Calculated properties

When Sc6Ni7Ga16 (Fm-3m) is calculated with DFT (r2SCAN), the shear modulus is 49 GPa and the Young's modulus is 130 GPa.

When CaAl2Sb2 (No. 166) (temperature: 300) is calculated with r2SCAN+rVV10, the lattice thermal conductivity along c at 300 K by the Boltzmann equation in r2SCAN is 9.82 W/(m K).

We ran hybrid DFT (HSE06) on NbP4O12 (No. 60) and found that its calculated least direct gap is 2.13 eV.

When the (111) face of VMnCoGa (No. 216) is calculated with DFT (r2SCAN), the surface energy is 2.00 J/m2.

We ran r2SCAN+rVV10 on Li2Sr2Ca2Ge2Te4Se3 (No. 8) and found that its lowest optical vibration at Γ is 20 cm⁻¹, its highest vibration at Γ, with the longitudinal shift is 354 cm⁻¹ and its mean frequency of the polar vibrations is 23 cm⁻¹.

We ran DFT (r2SCAN) on Nd3ON2 (No. 164) (remark: 4f levels left out) and found that its calculated band gap is 0.18 eV.

We ran r2SCAN+rVV10 on Hg3As4O8 (No. 14) and found that its bulk modulus is 31 GPa.

We ran DFT (r2SCAN) on GeIrSe (No. 61) and found that its electronic permittivity by r2SCAN is 16.25.

When Tl2LaSbS4 (No. 1) (without spin polarization) is calculated with r2SCAN+rVV10, the calculated band gap is 1.34 eV.

When Nb2MoO8 (Cmm2) is calculated with r2SCAN+rVV10, the energy of formation is -2.62 eV/atom.

When ZnGeAs2 (No. 115) is calculated with r2SCAN+rVV10, the net moment is 0.00 μB/atom.

When Zn2InPN4 (No. 31) is calculated with DFT (r2SCAN), the lattice thermal conductivity along a at 300 K by the Boltzmann equation in r2SCAN is 31.44 W/(m K), the lattice thermal conductivity along b at 300 K by the Boltzmann equation in r2SCAN is 23.62 W/(m K), the lattice thermal conductivity along c at 300 K by the Boltzmann equation in r2SCAN is 31.38 W/(m K), the free path beyond which half of the heat is carried at 300 K by the Boltzmann equation in r2SCAN is 367.5 nm, the mean lattice thermal conductivity with one isotope of each element at 300 K by the Boltzmann equation in r2SCAN is 29.58 W/(m K) and the share of the heat-carrying phonons' scattering that is by four-phonon collisions at 300 K by the Boltzmann equation in r2SCAN is 3.7 %.